Simulation summary

BaCa$_{2}$Ag (space group P4/mmm, no. 123) by DFT-PBEsol => bulk modulus 20 GPa
ScAuTe$_{2}$ (space group R$\bar{3}$m, no. 166) by PET-OMat-S (machine-learned potential) => bulk modulus 39 GPa
Ta2NbWRu2 (space group Cmmm) by PET-OMAD-S (machine-learned potential) => bulk modulus 244 GPa
RbK3Na2P2 (space group P3m1) by MACE-MPA-0 (machine-learned potential) => bulk modulus 16 GPa
AlRhF$_{6}$ (space group R$\bar{3}$, no. 148) by DFT-PBEsol => bulk modulus 49 GPa
rubidium potassium sulfide RbK3S2 (space group P-4m2, No. 115) by DFT-PBEsol => bulk modulus 19 GPa
TaZnGaSi (space group I-4m2) by DFT-PBEsol => bulk modulus 151 GPa
In$_{5}$GaTe$_{4}$ (space group C2/m, no. 12) by MACE-MPA-0 (machine-learned potential) => bulk modulus 24 GPa
PdSnS$_{2}$ (space group R$\bar{3}$m, no. 166) by PET-OMAD-S (machine-learned potential) => bulk modulus 97 GPa
Li$_{3}$TaSe$_{3}$S (space group Cm, no. 8) by DFT-PBEsol => bulk modulus 27 GPa
AgInSiSe$_{4}$ (space group I$\bar{4}$, no. 82) by PET-MAD-S 1.6 (machine-learned potential) => bulk modulus 33 GPa
NbAgNi4 (space group F-43m) by PET-OMat-S (machine-learned potential) => bulk modulus 188 GPa